First-principles data

Crystal & Space group & Case & Theory & Remark & Surface energy [J/m2] \\
\hline
Ge$_{2}$SiC (11$\bar{2}$0) surface & R3m, #160 & 3.5 Å film & DFT (PBEsol) & doubtful: it includes the strain energy of another functional's geometry & 0.76 \\